Simulation summary

At the MACE-MPA-0 (machine-learned potential) level, BCLa2Rh6 (Fm-3m, #225) (on the lattice of Sm2Rh6BC) (remark: without LO-TO splitting) shows a top optical phonon of 526 cm⁻¹.